Simulation summary

1. TiPdIn (P63/mmc): GGA-PBEsol DOS near E<sub>F</sub> (about ±0.4 eV) 0.740 states/eV per atom
2. C<sub>5</sub>Ge<sub>2</sub>Si<sub>5</sub> (P3m1, #156): r²SCAN DOS near E<sub>F</sub> (about ±0.4 eV) 0.100 states/eV per atom
3. Hg<sub>3</sub>Ta (Pm-3m, #221): GGA-PBEsol DOS near E<sub>F</sub> (about ±0.4 eV) 0.403 states/eV per atom
4. rutile-type IrO<sub>2</sub>: optB86b-vdW DOS near E<sub>F</sub> (about ±0.4 eV) 0.474 states/eV per atom
5. Mo<sub>5</sub>Ta<sub>3</sub> (R3m, #160): r²SCAN+SOC DOS near E<sub>F</sub> (about ±0.4 eV) 0.567 states/eV per atom
6. BInZr<sub>3</sub> (Pm-3m, #221), point defect V<sub>Zr</sub><sup>0</sup>, 35-site supercell: BEEF-vdW DOS near E<sub>F</sub> (about ±0.4 eV) 0.614 states/eV per atom
7. NbS<sub>4</sub>Ta (I4<sub>1</sub>md, #109): DFT-LDA DOS near E<sub>F</sub> (about ±0.4 eV) 0.542 states/eV per atom
8. Ba<sub>3</sub>Si<sub>4</sub>Zn<sub>4</sub> (Immm, #71), point defect V<sub>Zn</sub><sup>0</sup> (3-fold site), 33-site supercell: optPBE-vdW DOS near E<sub>F</sub> (about ±0.4 eV) 0.381 states/eV per atom
9. TaNbSn4 (I4/mcm): r²SCAN-L DOS near E<sub>F</sub> (about ±0.4 eV) 0.567 states/eV per atom
10. γ2-Al<sub>8</sub>Mn<sub>5</sub>, point defect Nb<sub>Mn</sub> (next to 7 Al and 5 Mn), substituted fraction x = 1/10: HSE DOS near E<sub>F</sub> (about ±0.4 eV) 0.360 states/eV per atom, spin polarization around the Fermi energy -14.22 %, net spin magnetisation per cell 29.67 Bohr magnetons, highest spin moment of any atom 3.815 Bohr magnetons
11. F<sub>6</sub>Tl<sub>2</sub>V (Fm-3m, #225): GGA-PBEsol DOS near E<sub>F</sub> (about ±0.4 eV) 0.461 states/eV per atom, spin polarization around the Fermi energy 99.78 %, highest spin moment of any atom 0.958 Bohr magnetons
12. kotulskite (PdTe), point defect Cl<sub>Te</sub>, substituted fraction x = 1/24: HSE (remark: doubtful) DOS near E<sub>F</sub> (about ±0.4 eV) 0.352 states/eV per atom
13. AsIrZr (P31m, #157), point defect As<sub>Ir</sub><sup>0</sup>, 27-site supercell: GGA-PBEsol DOS near E<sub>F</sub> (about ±0.4 eV) 0.540 states/eV per atom
14. Al<sub>2</sub>NiW (Fm-3m, #225), point defect Cu<sub>Ni</sub>, substituted fraction x = 1/8: GGA-PBEsol DOS near E<sub>F</sub> (about ±0.4 eV) 0.783 states/eV per atom
15. AlNi<sub>7</sub> (Fm-3m, #225): GGA-PBEsol DOS near E<sub>F</sub> (about ±0.4 eV) 1.288 states/eV per atom, spin polarization around the Fermi energy -36.65 %, highest spin moment of any atom 0.455 Bohr magnetons
16. CaCuSn (P4/nmm, #129), point defect Ni<sub>Cu</sub>, substituted fraction x = 1/8: GGA-PBEsol DOS near E<sub>F</sub> (about ±0.4 eV) 0.517 states/eV per atom
17. Hf<sub>4</sub>S<sub>3</sub>Se<sub>3</sub>Te<sub>2</sub> (P3m1, #156), point defect V<sub>Hf</sub><sup>0</sup> (site 1 of 4), 36-site supercell: rev-vdW-DF2 DOS near E<sub>F</sub> (about ±0.4 eV) 0.378 states/eV per atom
18. Ga<sub>5</sub>Mg (R32, #155), point defect Ga<sub>Mg</sub><sup>0</sup>, 24-site supercell: DFT-LDA DOS near E<sub>F</sub> (about ±0.4 eV) 0.362 states/eV per atom
19. InS<sub>2</sub>Sc<sub>4</sub> (Cmcm, #63), point defect V<sub>S</sub><sup>0</sup>, 28-site supercell: HISS DOS near E<sub>F</sub> (about ±0.4 eV) 0.479 states/eV per atom
20. BPt<sub>3</sub> (P6<sub>3</sub>22, #182), point defect S<sub>B</sub>, substituted fraction x = 1/6: GGA-PBEsol DOS near E<sub>F</sub> (about ±0.4 eV) 0.503 states/eV per atom
21. Mg<sub>10</sub>ScZn<sub>2</sub> (P-1, #2), dopants on mutually distant sites: MS1 DOS near E<sub>F</sub> (about ±0.4 eV) 0.407 states/eV per atom, pair binding energy (negative = bound) -0.072 eV
22. F<sub>6</sub>K<sub>3</sub>Zn (P-1, #2): GGA-PBEsol DOS near E<sub>F</sub> (about ±0.4 eV) 0.663 states/eV per atom
23. Ga<sub>3</sub>Mg<sub>3</sub>Ru<sub>2</sub> (P-62m, #189): GGA-PBEsol DOS near E<sub>F</sub> (about ±0.4 eV) 0.480 states/eV per atom
24. Ba<sub>2</sub>O<sub>6</sub>PbSc (Fm-3m, #225): r²SCAN+rVV10 DOS near E<sub>F</sub> (about ±0.4 eV) 0.714 states/eV per atom
25. HfPtSc (Pnma, #62), point defect V<sub>Pt</sub><sup>0</sup>, 24-site supercell: GGA-PBEsol DOS near E<sub>F</sub> (about ±0.4 eV) 0.789 states/eV per atom
26. C15 LaPt<sub>2</sub>, point defect Ni<sub>Pt</sub>, substituted fraction x = 1/16: r²SCAN DOS near E<sub>F</sub> (about ±0.4 eV) 0.493 states/eV per atom
27. FeAl2 (P4/mmm), Zn substituting for Fe, 1 in 8: PBEsol+SOC DOS near E<sub>F</sub> (about ±0.4 eV) 0.540 states/eV per atom, net spin magnetisation per cell 2.414 Bohr magnetons, highest spin moment of any atom 0.897 Bohr magnetons, maximum absolute m<sub>orb</sub> over all atomic sites 0.067 Bohr magnetons
28. Ta2Si (Pnma), neutral Si-on-Ta antisite (9-fold site), 24-atom cell: HSE DOS near E<sub>F</sub> (about ±0.4 eV) 0.293 states/eV per atom
29. Ag<sub>9</sub>Mg<sub>2</sub>Sr (C2/m, #12): GGA-PBEsol DOS near E<sub>F</sub> (about ±0.4 eV) 0.336 states/eV per atom
30. HfP<sub>6</sub>Y<sub>5</sub> (C2/m, #12): HSE DOS near E<sub>F</sub> (about ±0.4 eV) 0.148 states/eV per atom
31. Pd<sub>4</sub>Sc<sub>2</sub>YZn (R-3m, #166): BEEF-vdW DOS near E<sub>F</sub> (about ±0.4 eV) 0.647 states/eV per atom
32. Sr2IrRh4Sb3 (P-4m2), neutral Rh vacancy (site 1 of 3), 30-atom cell: HISS DOS near E<sub>F</sub> (about ±0.4 eV) 0.473 states/eV per atom